DFT results

A neutral As interstitial in BaTi2As2O (P4/mmm) (24-atom cell, from the pure elements) was studied in DFT-PBEsol (remark: doubtful: it includes the strain energy of another functional's geometry), where its formation energy equals 1.18 eV.

Within DFT-PBEsol, a neutral N vacancy (next to 3 In and 3 Sc) in AlScInN₃ (P3m1, trigonal) (supercell size: 24 atoms, reference: pure elements) is found to have a formation energy of 2.84 eV.

A neutral Al self-interstitial in ordered AlSe₀.₇₅S₀.₂₅ (P3m1, trigonal) (supercell size: 32 atoms, reference: pure elements) was studied in DFT (LDA) (remark: doubtful: it includes the strain energy of another functional's geometry), where its formation energy equals 1.93 eV.

Within MACE-MPA-0 (machine-learned potential), a neutral Zr-on-P antisite defect (6-fold site) in ZrP₂ (zirconium diphosphide) (Pnma, orthorhombic) (24-atom simulation cell, P-rich chemical potentials) is found to have a formation energy of 4.17 eV.

Within optB88-vdW, a neutral Se vacancy (site 1 of 2) in Hf3S4Se2 (P3m1) (36-atom cell, from the pure elements) (remark: doubtful: it includes the strain energy of another functional's geometry) is found to have a formation energy of 3.61 eV.

A neutral Mo vacancy (site 2 of 2) in ordered W₀.₂₅Mo₀.₇₅Se₂ (P6̄m2, hexagonal) (supercell size: 36 atoms, reference: pure elements) was studied in DFT (LDA) (remark: doubtful: it includes the strain energy of another functional's geometry), where its formation energy equals 5.35 eV.

A neutral La vacancy (site 2 of 2) in Al₁₁La₃ (C2/m, monoclinic) (28-atom simulation cell, La-rich chemical potentials) was studied in DFT (r2SCAN), where its formation energy equals 3.47 eV.

A neutral As-on-P antisite in Al2AsP (P-4m2) (32-atom cell, from the pure elements) was studied in rSCAN (remark: doubtful: it includes the strain energy of another functional's geometry), where its formation energy equals 0.22 eV.

Within TPSS, a neutral Te-on-Ge antisite defect (site 3 of 4) in SnGe₄SeTe₄ (Cm, monoclinic) (supercell size: 30 atoms, reference: pure elements) (remark: doubtful: it includes the strain energy of another functional's geometry) is found to have a formation energy of 1.31 eV.

Within DFT (r2SCAN), a neutral Si vacancy in ordered Sn₀.₅Si₀.₅O₂ (Cmmm, orthorhombic) (supercell size: 24 atoms, reference: pure elements) is found to have a formation energy of 14.21 eV.

A neutral La vacancy in La2BiO2 (I4/mmm) (25-atom cell, from the pure elements) was studied in DFT (r2SCAN), where its formation energy equals 7.33 eV.

A neutral V vacancy in NbVC2 (R-3m) (28-atom cell, from the pure elements) was studied in PET-MAD-S 1.6 (machine-learned potential), where its formation energy equals 4.52 eV.

A neutral Zn vacancy in spinel zinc gallium oxide (supercell size: 28 atoms, reference: pure elements) was studied in SCAN (remark: doubtful: it includes the strain energy of another functional's geometry), where its formation energy equals 6.79 eV.

A neutral Pt-on-Cu antisite defect in Cu₂Pt (I4/mmm, tetragonal) (27-atom simulation cell, Pt-rich chemical potentials) was studied in PET-OMat-S (machine-learned potential), where its formation energy equals -0.13 eV.

Within DFT (r2SCAN), a neutral Ti vacancy (site 1 of 2) in HfZr2Ti2N5 (Cm) (30-atom cell, from the pure elements) is found to have a formation energy of 2.22 eV.

A neutral As vacancy in ordered AlAs₀.₅Sb₀.₅ (P4̄m2, tetragonal) (supercell size: 32 atoms, reference: pure elements) was studied in DFT-PBEsol, where its formation energy equals 3.61 eV.